Calculated properties

Compound; Symmetry; Functional; Result
monoclinic Pd4Ba3As4; C2/m, monoclinic; r²SCAN; "Im ε_inter at ħω = 0.5 eV 35; Im ε_inter at ħω = 0.75 eV 26; Im ε_inter at ħω = 1 eV 17; Im ε_inter at ħω = 1.25 eV 14; Im ε_inter at ħω = 1.5 eV 12; Im ε_inter at ħω = 2 eV 7.5"
Sc3IrPd2Al3; P-62m; r²SCAN; "Im ε_inter at ħω = 0.5 eV 107; Im ε_inter at ħω = 0.75 eV 59; Im ε_inter at ħω = 1 eV 37; Im ε_inter at ħω = 1.25 eV 21; Im ε_inter at ħω = 1.5 eV 15; Im ε_inter at ħω = 2 eV 18"
rhombohedral La2CaSr; R3m, rhombohedral; r²SCAN; "Im ε_inter at ħω = 3 eV 5.5; Im ε_inter at ħω = 5 eV 2.0"
rhombohedral In3Cu8Sc; R3m, rhombohedral; r²SCAN; "Im ε_inter at ħω = 3 eV 14; Im ε_inter at ħω = 5 eV 6.5"
rhombohedral Nb3ZrC4; R-3m, rhombohedral; r²SCAN; "Im ε_inter at ħω = 0.5 eV 94; Im ε_inter at ħω = 0.75 eV 28; Im ε_inter at ħω = 1 eV 17; Im ε_inter at ħω = 1.25 eV 14; Im ε_inter at ħω = 1.5 eV 12; Im ε_inter at ħω = 2 eV 8.5"
rhombohedral Ga4RhNi3; R3, rhombohedral; r²SCAN; "Im ε_inter at ħω = 3 eV 13; Im ε_inter at ħω = 5 eV 11"
orthorhombic Ni2B (dinickel boride); Pnma, orthorhombic; r²SCAN; "Im ε_inter at ħω = 3 eV 15; Im ε_inter at ħω = 5 eV 9.4"
triclinic Pt4Rh4Mo; P1, triclinic; r²SCAN; "Im ε_inter at ħω = 3 eV 18; Im ε_inter at ħω = 5 eV 5.3"
hexagonal Rh2Mg; P6_3/mmc, hexagonal; r²SCAN; "Im ε_inter at ħω = 3 eV 18; Im ε_inter at ħω = 5 eV 5.5"
Ta4CoZn; P4/mcc; r²SCAN; "Im ε_inter at ħω = 0.5 eV 66; Im ε_inter at ħω = 0.75 eV 46; Im ε_inter at ħω = 1 eV 34; Im ε_inter at ħω = 1.25 eV 33; Im ε_inter at ħω = 1.5 eV 26; Im ε_inter at ħω = 2 eV 25"
hexagonal Ni12Li2P7; P-6, hexagonal; r²SCAN; "Im ε_inter at ħω = 3 eV 9.6; Im ε_inter at ħω = 5 eV 7.0"
PdSe2; R-3m; r²SCAN+rVV10; "Im ε_inter at ħω = 3 eV 11; Im ε_inter at ħω = 5 eV 4.5"
monoclinic Ba3Ge2N2; P2_1/m, monoclinic; r²SCAN+rVV10; "Im ε_inter at ħω = 3 eV 7.1; Im ε_inter at ħω = 5 eV 5.7"
tetragonal CrCoN2; I-42d, tetragonal; r²SCAN; "Im ε_inter at ħω = 3 eV 12; Im ε_inter at ħω = 5 eV 6.9"
CaLaMgAg; F-43m; r²SCAN; "Im ε_inter at ħω = 3 eV 7.0; Im ε_inter at ħω = 5 eV 4.2"
Mg4Pd2InGa; P-6m2; r²SCAN; "Im ε_inter at ħω = 0.5 eV 42; Im ε_inter at ħω = 0.75 eV 20; Im ε_inter at ħω = 1 eV 11; Im ε_inter at ħω = 1.25 eV 9.9; Im ε_inter at ħω = 1.5 eV 14; Im ε_inter at ħω = 2 eV 19"
tetragonal MnLaSrO4; I4mm, tetragonal; r²SCAN+U; "Im ε_inter at ħω = 3 eV 0.49; Im ε_inter at ħω = 5 eV 1.6"
ScTi2Zn6; P6/mmm; r²SCAN; "Im ε_inter at ħω = 0.5 eV 35; Im ε_inter at ħω = 0.75 eV 27; Im ε_inter at ħω = 1 eV 31; Im ε_inter at ħω = 1.25 eV 34; Im ε_inter at ħω = 1.5 eV 23; Im ε_inter at ħω = 2 eV 17"
cubic In3RuBa; Pm-3m, cubic; r²SCAN; "Im ε_inter at ħω = 3 eV 16; Im ε_inter at ħω = 5 eV 5.4"
orthorhombic Ag6Sc5Ca; Immm, orthorhombic; r²SCAN; "Im ε_inter at ħω = 0.5 eV 61; Im ε_inter at ħω = 0.75 eV 20; Im ε_inter at ħω = 1 eV 11; Im ε_inter at ħω = 1.25 eV 6.9; Im ε_inter at ħω = 1.5 eV 7.0; Im ε_inter at ħω = 2 eV 6.9"
Sc2PtIn8; P4/mmm; r²SCAN; "Im ε_inter at ħω = 0.5 eV 65; Im ε_inter at ħω = 0.75 eV 43; Im ε_inter at ħω = 1 eV 41; Im ε_inter at ħω = 1.25 eV 37; Im ε_inter at ħω = 1.5 eV 33; Im ε_inter at ħω = 2 eV 27"
orthorhombic BiIn5Mg2; Pbam, orthorhombic; r²SCAN; "Im ε_inter at ħω = 3 eV 7.4; Im ε_inter at ħω = 5 eV 1.6"
orthorhombic MoV; Cmmm, orthorhombic; r²SCAN; "Im ε_inter at ħω = 3 eV 23; Im ε_inter at ħω = 5 eV 14"
monoclinic Cu4Pt2Sr3; C2/m, monoclinic; r²SCAN; "Im ε_inter at ħω = 0.5 eV 49; Im ε_inter at ħω = 0.75 eV 17; Im ε_inter at ħω = 1 eV 12; Im ε_inter at ħω = 1.25 eV 11; Im ε_inter at ħω = 1.5 eV 8.8; Im ε_inter at ħω = 2 eV 11"
tetragonal RhPrGe3; I4mm, tetragonal; r²SCAN; "Im ε_inter at ħω = 0.5 eV 31; Im ε_inter at ħω = 0.75 eV 29; Im ε_inter at ħω = 1 eV 31; Im ε_inter at ħω = 1.25 eV 26; Im ε_inter at ħω = 1.5 eV 29; Im ε_inter at ħω = 2 eV 25"
SrLa2In3; P4/mmm; r²SCAN; "Im ε_inter at ħω = 0.5 eV 35; Im ε_inter at ħω = 0.75 eV 33; Im ε_inter at ħω = 1 eV 40; Im ε_inter at ħω = 1.25 eV 33; Im ε_inter at ħω = 1.5 eV 30; Im ε_inter at ħω = 2 eV 20"
hexagonal Sn3Ir9Y3Si2; P-62m, hexagonal; r²SCAN; "Im ε_inter at ħω = 3 eV 13; Im ε_inter at ħω = 5 eV 10"
rhombohedral Au3BaSi; R3m, rhombohedral; r²SCAN; "Im ε_inter at ħω = 3 eV 12; Im ε_inter at ħω = 5 eV 6.0"
hexagonal AlIrMg; P-62m, hexagonal; r²SCAN; "Im ε_inter at ħω = 3 eV 13; Im ε_inter at ħω = 5 eV 5.7"
TiNbTe4; C2/m; r²SCAN+rVV10; "Im ε_inter at ħω = 0.5 eV 33; Im ε_inter at ħω = 0.75 eV 22; Im ε_inter at ħω = 1 eV 18; Im ε_inter at ħω = 1.25 eV 13; Im ε_inter at ħω = 1.5 eV 11; Im ε_inter at ħω = 2 eV 6.8"
Ba2Ag3Au; Fmmm; r²SCAN; "Im ε_inter at ħω = 3 eV 4.8; Im ε_inter at ħω = 5 eV 4.0"
rhombohedral Zn3Au6Sr2; R-3c, rhombohedral; r²SCAN; "Im ε_inter at ħω = 3 eV 6.4; Im ε_inter at ħω = 5 eV 5.4"